compound; symmetry; case; functional; remark; result
marcasite-type As2Ru (100); -; film thickness 13.6 Å; PBE; doubtful: it includes the strain energy of another functional's geometry; surface energy 1.98 J/m2
CoGeIrSi (100); P2_1; film thickness 4.6 Å; r2SCAN+rVV10; doubtful; work function 4.73 eV
NiAs-type NiBi; P63/mmc; (11-20) surface, 4.1 Å film; PBE; -; density of states within about 0.4 eV of the Fermi level 0.577 states/eV per atom
BiCaFS2; P4/nmm; two-dimensional crystal, 1 ML; PBE+D3; -; electron affinity 4.21 eV
Ge3S5Se; -; sheet; revPBE; doubtful; ionization potential 6.17 eV
Mo3SnTe8; Pm; sheet, 1 layer; LDA; doubtful: it includes the strain energy of another functional's geometry; formation energy -0.05 eV/atom
ilmenite-type MgSnO3; R-3; In substituting for Sn, 1 in 8; PW91; doubtful: it includes the strain energy of another functional's geometry; substitution energy 2.54 eV
In2Ga2SSe3; P3m1; Sn substituting for Ga (next to 1 Ga and 3 Se), 1 in 8; PBE+D3(BJ); -; substitution energy 1.18 eV